crystal & symmetry & functional & shear modulus [GPa] & Young's modulus [GPa] & experiment \\
\hline
Al2WN4 & I-42d & DFT (r2SCAN) & 82 & 214 & - \\
ilmenite-type LiTaO$_{3}$ & R-3, rhombohedral & DFT (r2SCAN) & 40 & 105 & LiTaO3 (R3c): Young's modulus 200 GPa (approximate value); LiTaO3 (trigonal, R3c): shear modulus 92.02 GPa (298 K, Hill average of single-crystal elastic constants) \\
cubic Au1 Cu3 O2 & I4$_{1}$32, cubic & r2SCAN+U & 5 & 15 & - \\
hexagonal Ag2 O3 Ti1 & P6$_{3}$, hexagonal & r2SCAN+U & 36 & 97 & - \\